{"formula": "trigonal BaMn2F6", "sg": "P-31m, No. 162", "xc": "PET-OMat-S (machine-learned potential)", "elastic constant C44 [GPa]": 26.53, "Poisson's ratio (Hill average)": 0.342, "longitudinal speed of sound in a polycrystal [km/s]": 4.527, "transverse speed of sound in a polycrystal [km/s]": 2.216, "elastic Debye temperature [K]": 285.9}
{"formula": "tetragonal La2PdHgSb2O2", "sg": "P-4m2, No. 115", "xc": "MACE-MPA-0 (machine-learned potential)", "elastic constant C44 [GPa]": 28.61, "Poisson's ratio (Hill average)": 0.329, "longitudinal speed of sound in a polycrystal [km/s]": 3.707, "transverse speed of sound in a polycrystal [km/s]": 1.872, "elastic Debye temperature [K]": 223.6}
{"formula": "NaZnAsO4", "sg": "I-4", "xc": "SevenNet-0 (machine-learned potential)", "elastic constant C44 [GPa]": 26.24, "Poisson's ratio (Hill average)": 0.295, "longitudinal speed of sound in a polycrystal [km/s]": 4.112, "transverse speed of sound in a polycrystal [km/s]": 2.216, "elastic Debye temperature [K]": 297.2}
{"formula": "tetragonal TaMnNi2", "sg": "P4/mmm, No. 123", "xc": "PET-OMat-S (machine-learned potential)", "elastic constant C44 [GPa]": 125.2, "Poisson's ratio (Hill average)": 0.260, "longitudinal speed of sound in a polycrystal [km/s]": 4.940, "transverse speed of sound in a polycrystal [km/s]": 2.813, "elastic Debye temperature [K]": 400.1}
{"formula": "tetragonal Ti4P5", "sg": "I4/m, No. 87", "xc": "PET-OMAD-S (machine-learned potential)", "elastic constant C44 [GPa]": 35.07, "Poisson's ratio (Hill average)": 0.228, "longitudinal speed of sound in a polycrystal [km/s]": 6.277, "transverse speed of sound in a polycrystal [km/s]": 3.725, "elastic Debye temperature [K]": 490.5}
{"formula": "tetragonal ScTaCoZn", "sg": "P4mm, No. 99", "xc": "MACE-MPA-0 (machine-learned potential)", "elastic constant C44 [GPa]": 45.05, "Poisson's ratio (Hill average)": 0.371, "longitudinal speed of sound in a polycrystal [km/s]": 4.030, "transverse speed of sound in a polycrystal [km/s]": 1.823, "elastic Debye temperature [K]": 244.0}
{"formula": "tetragonal HfTiNbGe", "sg": "P4mm, No. 99", "xc": "PET-MAD-S 1.6 (machine-learned potential)", "elastic constant C44 [GPa]": 60.03, "Poisson's ratio (Hill average)": 0.350, "longitudinal speed of sound in a polycrystal [km/s]": 4.368, "transverse speed of sound in a polycrystal [km/s]": 2.100, "elastic Debye temperature [K]": 269.3}
{"formula": "rhombohedral ScInSe2", "sg": "R-3m, No. 166", "xc": "GGA-PBEsol", "elastic constant C44 [GPa]": 30.74, "Poisson's ratio (Hill average)": 0.249, "longitudinal speed of sound in a polycrystal [km/s]": 3.930, "transverse speed of sound in a polycrystal [km/s]": 2.271, "elastic Debye temperature [K]": 259.4}